DFT results

We ran r2SCAN+rVV10 on the (101) surface of KPb4Se5 [C2/m] and found that its surface energy is 0.32 J m⁻².
When the (20-23) surface of hcp Sc [P63/mmc] is calculated with r2SCAN+rVV10, the surface energy is 1.44 J m⁻².
We ran DFT (r2SCAN) on the (114) surface plane of TaCo4Al3 [I4/mmm] and found that its surface energy is 2.45 J m⁻².
We ran DFT (r2SCAN) on the (100) surface plane of LiY4Zn3 [I4/mmm] and found that its surface energy is 1.10 J m⁻².
We ran DFT (r2SCAN) on the (110) surface of TiPt12In3 [Im-3m] and found that its surface energy is 1.83 J m⁻².
When the (110) surface plane of Ag16PbMg7Ge8O32 [I-4] is calculated with DFT (r2SCAN), the surface energy is 0.98 J m⁻².
We ran DFT (r2SCAN) on the (015) surface plane of Ba3Pt4Bi4 [Immm] and found that its surface energy is 0.57 J m⁻².
We ran DFT (r2SCAN) on the (110) surface plane of TiFe5 [F-43m] and found that its surface energy is 2.47 J m⁻².